Simulation summary

| compound | space group | case | theory | volume [Å³/atom] |
|---|---|---|---|---|
| C4GeMn8Pr4Si3 | #25 | - | r²SCAN | 15.9 |
| Ge4Mn3Ni24Sb | #221 | - | r²SCAN | 11.3 |
| CuMgZn3 | #160 | - | r²SCAN | 14.6 |
| AuTiSe4 | C2/m | no spin | r2SCAN+rVV10 | 22.1 |